DFT results

Calculations on cubic Ba2ISb7 [P213, no. 198] with r2SCAN yield a D_calc of 5.49 g cm⁻³, a signed distance to the hull of all other phases (positive above) of 51 meV per atom and a cohesive energy of 3.00 eV/atom.
Calculations on La2NF [I41/amd] with r2SCAN yield a D_calc of 7.12 g cm⁻³, a cohesive energy of 5.56 eV/atom and an electronic density of states at the Fermi level N(E_F) of 0.539 per eV per atom.
In experiments on RuTa (P4/mmm), the density is 14.83 g/cm³ (L1_0). With r2SCAN, we obtain for tetragonal RuTa a D_calc of 14.89 g cm⁻³, a cohesive energy of 7.48 eV/atom and an electronic density of states at the Fermi level N(E_F) of 0.919 per eV per atom.
With r2SCAN, we obtain for Gd3LuTi4O14 [C2] a D_calc of 6.73 g cm⁻³, a signed distance to the hull of all other phases (positive above) of 3 meV per atom and a cohesive energy of 7.00 eV/atom.
With r2SCAN, we obtain for tetragonal NbSnTa [P4/nmm, no. 129] a D_calc of 11.17 g cm⁻³, a signed distance to the hull of all other phases (positive above) of 110 meV per atom, a cohesive energy of 5.92 eV/atom and an electronic density of states at the Fermi level N(E_F) of 0.53 per eV per atom.
With r2SCAN, we obtain for triclinic In5La5O24Sr4Ta2 [P-1, no. 2] a D_calc of 6.89 g cm⁻³ and a signed distance to the hull of all other phases (positive above) of 36 meV per atom.
Calculations on Pa5Co22Sn3 [P3m1] with r2SCAN yield a D_calc of 10.89 g cm⁻³, a signed distance to the hull of all other phases (positive above) of 87 meV per atom, a cohesive energy of 4.94 eV/atom and an electronic density of states at the Fermi level N(E_F) of 0.67 per eV per atom.
Calculations on rhombohedral BrCa2P [R-3m, no. 166] with r²SCAN+rVV10 yield a D_calc of 2.98 g cm⁻³ and a cohesive energy of 4.17 eV/atom.
Calculations on orthorhombic N4Sc3Zr [Cmmm, no. 65] with r2SCAN yield a D_calc of 5.08 g cm⁻³, a signed distance to the hull of all other phases (positive above) of -1 meV per atom, a cohesive energy of 6.78 eV/atom and an electronic density of states at the Fermi level N(E_F) of 0.15 per eV per atom.
Calculations on cubic LiMg3Pd8Sn4 [Pm-3m, no. 221] with r2SCAN yield a D_calc of 8.87 g cm⁻³, a signed distance to the hull of all other phases (positive above) of 0 meV per atom, a cohesive energy of 3.94 eV/atom and an electronic density of states at the Fermi level N(E_F) of 0.34 per eV per atom.
Calculations on monoclinic CaO5PbSi [C2/c, no. 15] with r2SCAN yield a D_calc of 5.67 g cm⁻³, a signed distance to the hull of all other phases (positive above) of 25 meV per atom and a cohesive energy of 5.36 eV/atom.
With r²SCAN+rVV10, we obtain for tetragonal As36Ga18GdIn17 [P-4m2, no. 115] a D_calc of 5.51 g cm⁻³, a signed distance to the hull of all other phases (positive above) of 52 meV per atom and a cohesive energy of 3.36 eV/atom.